Calculated properties

Q: What does MACE-MPA-0 (machine-learned potential) give for Ta7Cr (Pmmm)?
A: The volume per atom is 17.4 Å³ per atom.

Task: estimate the SCAN result for WTi2O6 (P-31m).
Answer: formation energy per atom -2.84 eV/atom